Simulation summary

crystal  symmetry  system  method  remark  result
cubic FH7Ti4  No. 215  -  SevenNet-0 (machine-learned potential)  -  formation energy per atom -0.77 eV per atom
tetragonal CuHfPdSi2 (100)  No. 119  5.6 Å thick  DFT-r2SCAN  -  mean nearest-neighbour distance 2.419 Å; slab thickness d between the centres of the outermost atoms 4.144 Å; minimum nearest-neighbour distance 2.260 Å
AsNbNi  -  (100)-oriented film, ~9 Å thick, outermost As replaced by Sb  DFT-PBEsol  -  mean nearest-neighbour distance 2.425 Å; thickness between the outermost atoms 9.729 Å; first-neighbor distance from a substitutional site to the film's host atoms 2.474 Å
rhombohedral HgMgS4Zn2 (11-20)  No. 160  9.8 Å thick  DFT-r2SCAN  -  theoretical VBM–CBM gap 2.13 eV
TiAl2  Cmmm  Pt substituting for Al (site 1 of 3), 1 in 24  DFT-HSE06  -  ΔE_sub -1.67 eV
tetragonal Co2FeNi2Pt3 (110)  No. 99  5.7 Å thick  DFT-r2SCAN  -  WF 4.98 eV
Ni2BiSbO8  Imm2  -  DFT-HSE06  doubtful: it includes the strain energy of another functional's geometry  formation energy referenced to the I41md phases of NiBiO4 and NiSbO4 4.771 meV per atom
monoclinic Ga3In2P2Sb3 (010)  No. 8  6.4 Å thick  r²SCAN+D3(BJ)-ATM  -  E_surf 0.68 J/m²